{"formula": "hydroxylated α-cristobalite SiO2(101) with 4.9 single silanols per nm²", "case": "reaction O-H* + RuCpEt(CO)2 → O-Ru(C5H5)(CO)2* + C2H6 (first ligand exchange), 1.63 nm² slab cell", "xc": "ωB97M-V//r2SCAN+rVV10", "remark": "not checked against measurements", "energy of adsorption before reaction, with negative values for bound states [eV]": -0.74, "energy of reaction between isolated reactants and isolated products [eV]": -0.82, "overall reaction energy at the best site found, separated reactants to separated products [eV]": -0.88, "reaction energy to the adsorbed product state, referenced to the separated reactants, before desorption [eV]": -1.06, "energy required to desorb the gaseous product [eV]": 0.24}
{"formula": "otherwise H-passivated Si(001)-2×1 surface with non-rebonded SB steps", "case": "reaction SiH3CH3(g) → SiH3* + CH3* (dissociative adsorption) at two neighbouring atoms of a step's edge (bare Si and bare Si), 4.73 nm² slab cell", "xc": "HSE06-D3(BJ)//r2SCAN+rVV10", "remark": "not checked against measurements", "energy of adsorption before reaction, with negative values for bound states [eV]": -0.41, "reaction energy ΔE, separated reactants → product [eV]": -2.44}